## wurtzite CdS (P6$_3$mc), (10$\bar{1}$0) facet, 7.1 Å slab
r2SCAN meta-GGA results
surface formation energy: 0.40 J/m2

## In$_6$As$_3$SbP$_2$ (P31m), (10$\bar{1}$0) facet, 12.9 Å slab
AM05 results
ionization potential: 4.84 eV

## In$_2$Ga (Fmmm), (010) facet, 7.2 Å slab
PW91 results
remark: doubtful
density of electronic states g(E) within roughly 0.2 eV on either side of the Fermi level: 0.459 states/eV per atom

## LiAuSn2 (P-3m1)
rev-vdW-DF2 results
density of electronic states g(E) within roughly 0.2 eV on either side of the Fermi level: 0.350 states/eV per atom
average band velocity magnitude at E$_F$: 10.01 10⁵ m/s

## CoPtNi (P3m1), $\mathrm{Co_{Ni}}^{0}$, supercell of 27 atoms
DFT (PBE) results
average outward breathing displacement of the defect's nearest neighbours: -0.011 Å
maximum change in position of a host atom: 0.019 Å

## CuAl$_3$ (C2/m), (010) facet, 8.3 Å slab
DFT (PBE) results
remark: doubtful: it includes the strain energy of another functional's geometry
surface formation energy: 0.95 J/m2

## SnO$_2$ (P3$_2$21), (0001) facet, 8.5 Å slab
DFT (PBEsol) results
remark: doubtful: it includes the strain energy of another functional's geometry
surface formation energy: 0.32 J/m2

## PtAl$_2$ (I4/mmm), $\mathrm{Pd_{Pt}}$, (001)-oriented, in-plane biaxial strain of +1%, 1 of 8 sites doped
DFT (PBE) results
remark: doubtful: it includes the strain energy of another functional's geometry
substitution energy: 0.94 eV